phi-AgIn2 in I4/mcm, Cd substituting for Ag, 25% Cd / PBEsol+SOC / mean density of states in a window of roughly ±0.4 eV centred on EF: 0.375 states/eV per atom
GaInZn2Sr in Imm2, orthorhombic / r2SCAN meta-GGA / mean density of states in a window of roughly ±0.2 eV centred on EF: 0.325 states/eV per atom